Simulation summary

## (Mg, Ti)-codoped w-AlN with Mg on 16.7% and Ti on 16.7% of cation sites, (0001) film, biaxial strain ε = +2%, one quasi-random cation arrangement in an Al32Mg8Ti8N48 cell
r2SCAN+rVV10 results
average Born effective charge of N perpendicular to the c axis: -2.65 e
average Born effective charge of N along the c axis: -2.87 e

## clean TiN (100) facet, reaction [C6H6N]* + Ru(C6H6)(chd) → [C6H6N]Ru(C6H6)* + chd (Ru(C6H6)(chd) = (benzene)(1,3-cyclohexadiene)ruthenium) at a full inhibitor layer of aniline (bound by aniline → C6H6N* + ½ H2; 4.5 per nm²), 1.78 nm² periodic slab model
rev-vdW-DF2//r2SCAN+rVV10 results
remark: not checked against measurements; from a constrained structure, not a true saddle
apparent barrier (transition state vs. separated reactants): 5.11 eV
activation energy from the adsorbed state: 5.61 eV

## a-In–Ga–Zn–O with cation ratio In:Ga:Zn = 5:1:6, In atom (bonded to 6 O; to 5 O without the defect; 3.89 Å from the defect) at interstitial H (charge +1; as a hydroxyl; nearest metals Zn at 2.5 Å, In at 2.6 Å, In at 2.7 Å, In at 3.1 Å and Ga at 3.2 Å)
HSE06 on r2SCAN geometries results
remark: such values missed their lab check, which had only other elements; a learned potential made the glass
indium-115 quadrupolar coupling C_Q: 273 MHz

## silanol-terminated SiO2(101) in the α-cristobalite structure, α_OH = 4.9 OH/nm² (single silanols only), reaction O-Hf(C5H5)(NMe2)2* + iPrOH → O-Hf(C5H5)(NMe2)(OiPr)* + HNMe2 (co-reactant's ligand exchange; following O-H* + HfCp(NMe2)3 → O-Hf(C5H5)(NMe2)2* + HNMe2; the grafted Hf is bonded to one O of the surface), 1.63 nm² simulation cell
rev-vdW-DF2//r2SCAN+rVV10 results
remark: r2SCAN+rVV10 missed its lab check on barriers; a higher saddle may lie on the way; a lower path may exist
activation barrier relative to the adsorbed state: 0.92 eV
apparent activation energy (TS relative to the separated reactants): 0.03 eV